r²SCAN+rVV10 gives rhombohedral Bi₂K₄Zn (No. 166) a frequency of ²⁰⁹Bi's highest NQR line of 49.56 MHz.